[r2SCAN+rVV10] monoclinic HgCd3Se4 (space group C2/m): ρ = 6.67 g/cc, cohesive energy per atom = 2.45 eV atom⁻¹
[r2SCAN+rVV10] tetragonal AcAgBi2 (space group P4/nmm): net magnetization = 0.00 μB per atom
[r²SCAN] PbLuCuSe2S (space group Pnma): atomic volume = 23.1 Å^3/atom
[r2SCAN+rVV10] orthorhombic AgZn2InTe4 (space group Pmn21): calculated band-gap energy = 1.13 eV
[r²SCAN] tetragonal Li9Y (space group P4/nmm): highest Γ-point phonon frequency without LO–TO splitting = 338 cm-1, minimum optical vibrational frequency = 29 cm-1, frequency ω for in-phase motion of yttrium and its periodic copies = 94 cm-1
[r2SCAN+rVV10] monoclinic TaNbSe2S4 (space group P21/m): formation energy = -0.89 eV atom⁻¹
[r2SCAN+rVV10] trigonal BaHfCl6 (space group P-31c): highest Γ-point phonon frequency without LO–TO splitting = 338 cm-1, Raman scattering efficiency of the strongest peak in the 120–400 cm⁻¹ range = 66.7 10⁻⁹ per cm and steradian, total Raman scattering efficiency in the 120–400 cm⁻¹ range (excluding LO modes) = 229.8 10⁻⁹ per cm and steradian, integrated intensity of the strongest Raman peak between 120 and 400 cm⁻¹ relative to the whole spectrum = 22 %
[HSE] AlSeBr (space group Pmn21): calculated minimum direct band gap = 4.08 eV
[a learned potential, which relaxed it where DFT didn't] cubic Sc2OsPd (space group Fm-3m): MLFF-relaxed volume = 16.78 Å^3/atom, formation energy of the structure optimised solely with a machine-learnt potential = -0.709 eV atom⁻¹, ML-predicted energy above hull at the ML-relaxed geometry = 50 meV/atom
[r²SCAN] Li4Pt4BeB (space group P4/m): net magnetization = 0.00 μB per atom
[r²SCAN] Zn3WN4 (space group I-42m): electronic part of the relative permittivity at the r²SCAN level = 6.47
[DD-r2SCANH with spin-orbit coupling] Na2LiSb (space group P63/mmc): DD-r2SCANH minimum direct gap minus fundamental gap = 0.00 eV